DFT results

C2H5OH* on an otherwise adsorbate-free Pt(111) facet, undissociated, 0.94 molecules/nm²
functional: r2SCAN+rVV10
min. d(O–Pt), adsorbate O to surface Pt: 2.28 Å
maximum change in C–O bond length upon adsorption: 0.029 Å
maximum change in C–H bond length upon adsorption: 0.011 Å